DFT results

Q: What does SCAN give for rhombohedral TaVCSi [R3m, No. 160] (at 5 GPa)?
A: The density of states within about 0.2 eV of the Fermi level is 0.878 states/eV per atom and the mean Fermi velocity is 3.531 10⁵ m/s.